Computed values

Calculations on Mn$_{2}$Ni$_{3}$Cu [#123] with HSEsol (remark: doubtful: it relaxed to a cell whose proportions differ from the given one's by over 8%) yield a magnetic moment per atom of 0.00 μ_B/atom.
With ωB97X, we obtain for SnGeSi$_{6}$ [#25] (at 3 gigapascals) a calculated lowest direct bandgap of 5.183 eV.
Calculations on VGe$_{2}$ [#139] (+5.4% shear deformation between [001] and [110]) with PBEsol yield a softest optical mode frequency at q = 0 (negative if unstable) of 171.6 1/cm.
With r²SCAN-L, we obtain for TaAlN [#129] an E$_{f}$ of -0.65 eV atom⁻¹.
Calculations on BaAl2S4 [I422] with DD-RSH-CAM yield a calculated lowest direct bandgap of 5.716 eV. In experiments on BaAl2S4 (cubic, Pa-3), the band gap is 4.1 eV.
With PBEsol, we obtain for K$_{2}$MgTe$_{2}$ [#72] (lattice parameters set to K$_{2}$CdTe$_{2}$ values) (remark: without LO-TO splitting) a top zone-centre optical mode of 283 1/cm.
Calculations on YRu2Ga2B [P4/mmm] with LDA yield a density of electronic states g(E) within roughly 0.2 eV on either side of the Fermi level of 0.327 states/eV per atom.
With PET-OMAD-S (machine-learned potential), we obtain for PbYAgS$_{2}$Se [#63] (lattice parameters set to BaYAgS$_{2}$Se values) a softest optical mode frequency at q = 0 (negative if unstable) of -44.34 1/cm.
With r2SCAN, we obtain for Ga2Al2P3Sb [Cm] a calculated VBM–CBM gap of 1.03 eV.
With r2SCAN, we obtain for RuPtGa$_{2}$ [#225] a room-temperature resistivity of 14.4 micro-ohm cm.
With optB88-vdW, we obtain for VMnIrNi [#47] (+2% [100] uniaxial strain, lateral dimensions fixed) (remark: doubtful) a density of electronic states g(E) within roughly 0.2 eV on either side of the Fermi level of 0.998 states/eV per atom, an average band velocity magnitude at E$_{F}$ of 2.850 10⁵ m/s, a DOS spin polarization near E$_{F}$ of -4.44 % and a maximum atom-resolved spin moment of 2.553 μB.
With AM05, we obtain for Ca$_{6}$PtAg [#38] (remark: doubtful: it includes the strain energy of another functional's geometry) an E$_{f}$ of -0.34 eV atom⁻¹.
With optB88-vdW, we obtain for YSeI [Pmmn] (-3% biaxial strain in the (001) plane) a softest optical mode frequency at q = 0 (negative if unstable) of 39.73 1/cm.
With r2SCAN, we obtain for Ba$_{3}$SrNb$_{2}$O$_{9}$ [#164] (-1.5% (10$\bar{1}$0) biaxial strain) a strain-induced change in total energy of 3.928 meV/atom and an avg. in-plane stress (+ = tension) of -2.722 GPa.
With r2SCAN, we obtain for L12 Pt$_{3}$Ag (+2.4% (001) biaxial strain) a softest optical mode frequency at q = 0 (negative if unstable) of 100.1 1/cm.
Calculations on LiFeO$_{6}$Cl [#149] with TM yield a volume of 9.5 Å³/atom.
With HSE06, we obtain for SrSnS$_{2}$ [#8] (lattice parameters set to SrSnSe$_{2}$ values) an avg. NN distance r$_{NN}$ of 2.723 angstrom and a mean distance d$_{avg}$ of the 6 nearest atoms from the S site of 3.122 angstrom.
Calculations on Co$_{3}$PtMn$_{4}$ [#229] with PET-OMat-S (machine-learned potential) (remark: without LO-TO splitting) yield a top zone-centre optical mode of 300 1/cm.
Calculations on MgZn$_{3}$S$_{4}$ [#38] with PBEsol yield an E$_{f}$ of -0.96 eV atom⁻¹.
With r²SCAN+rVV10, we obtain for SnCd$_{3}$Se$_{2}$Te$_{2}$ [#160] (lattice parameters set to SnGe$_{3}$Se$_{2}$Te$_{2}$ values) an avg. NN distance r$_{NN}$ of 2.935 angstrom and an average first-shell bond length around the Cd site of 2.938 angstrom.
Calculations on Ca$_{4}$Ni$_{3}$PtGa$_{2}$ [#8] with PET-OMat-S (machine-learned potential) yield a polycrystalline transverse sound velocity of 2.367 km/s and a θ$_{D}$ from the mean sound velocity of 289.1 K.
With GW (G0W0@PBEsol), we obtain for CsRbLi$_{2}$Hg$_{2}$Te$_{4}$ [#35] a calculated VBM–CBM gap of 2.68 eV.
Calculations on WTa$_{2}$Pt [#123] (lattice parameters set to WMo$_{2}$Pt values) with PBEsol yield a density of electronic states g(E) within roughly 0.2 eV on either side of the Fermi level of 1.069 states/eV per atom, a c$_{12}$ of 380.3 GPa, a c$_{13}$ of 348.3 GPa, a c$_{33}$ of 370.1 GPa and a c$_{44}$ of 109.0 GPa.
With MACE-MPA-0 (machine-learned potential), we obtain for V$_{2}$Fe [#164] (at 7.5 gigapascals) a softest optical mode frequency at q = 0 (negative if unstable) of 200.1 1/cm.
Calculations on PtGe [C2/m] (at 2 GPa) with PET-MAD-S 1.6 (machine-learned potential) yield a softest optical mode frequency at q = 0 (negative if unstable) of 56.56 1/cm.
With HSE12s, we obtain for RbTlI$_{2}$O$_{6}$ [#6] a volume of 18.9 Å³/atom.
Calculations on MgGaAlSeSTe$_{2}$ [#1] (+0.5% (010) biaxial strain) with LDA yield a calculated VBM–CBM gap of 1.59 eV.
Calculations on Sc$_{2}$AlN$_{3}$ [#59] with r2SCAN yield an E$_{f}$ of -1.89 eV atom⁻¹.
Calculations on Ba$_{2}$PbSnSe$_{3}$S [#6] (-1% uniaxial strain parallel to [001]) with PBEsol yield an a-axis lattice constant of 7.679 angstrom, a lattice parameter b of 4.419 angstrom, a c-axis lattice parameter of 7.647 angstrom, a volumetric mass density of 5.907 g/cc, an avg. NN distance r$_{NN}$ of 3.018 angstrom and a largest Se–ligand distance in the first coordination shell of 3.260 angstrom.
With PBE0, we obtain for MoCl$_{3}$ [#167] (remark: not the ground state) a calculated VBM–CBM gap of 3.15 eV.
Calculations on Hf$_{3}$Cu$_{2}$ [#139] (at 4 gigapascals) with PBEsol+SOC yield a calculated VBM–CBM gap of 0.00 eV.
Calculations on zinc-blende CuO (+2.4% [110] uniaxial strain, lateral dimensions fixed) with MS2 yield a calculated VBM–CBM gap of 0.00 eV.